DFT results

C [Fd-3m], Mg on C's site next to a vacancy of C, charge +1, spin 3/2, about C2h symmetry, nucleus: C with 3 C at 1.48 to 1.52 Å and 1 Mg at 2.10 Å, 2.79 Å from the atom with the most spin, mean of 4 alike; PBEsol on HSE06 geometries (remark: a state with opposed spins is lower; the ground state is unsure; not a gapped ground state in this method); isotropic ¹³C hyperfine coupling constant 23.1 MHz; axial component b of the carbon-13 hyperfine tensor (A∥ = a + 2b) 9.76 MHz; N↑ − N↓ in the atom's Voronoi cell 0.259 electrons
3C-silicon carbide [No. 216], Mo_Si, 3C polytype, charge +1, spin 1/2, about D2d symmetry, nucleus: C with 4 Si at 1.87 to 1.89 Å, 4.77 Å from the atom with the most spin, mean of 8 alike; PBEsol on HSE06 geometries; isotropic ¹³C hyperfine coupling constant 3.83 MHz; axial component b of the carbon-13 hyperfine tensor (A∥ = a + 2b) 0.43 MHz; N↑ − N↓ in the atom's Voronoi cell 0.004 electrons